{"compound": "Ra6AgS5", "space_group": "P-3m1", "system": "(01-13) surface", "method": "r2SCAN+rVV10", "surface energy per unit area [J m⁻²]": 0.45}
{"compound": "MnTe", "space_group": "P4/nmm", "method": "r2SCAN+rVV10", "net spin moment [Bohr magnetons per atom]": 0.00}
{"compound": "CoLaSm2", "space_group": "#62", "system": "H_{i}", "method": "r²SCAN", "remark": "4f moments left out", "binding energy of an extra hydrogen atom to the host lattice [eV]": 0.89, "relaxation volume of one H interstitial [Å^3]": 1.6, "change in total magnetic moment of the cell on adding one H atom [Bohr magnetons]": 0.76}
{"compound": "Ac2FrSbTe2", "space_group": "#194", "method": "HSE", "theoretical smallest direct gap [eV]": 1.72, "theoretical band gap with SOC [eV]": 1.01}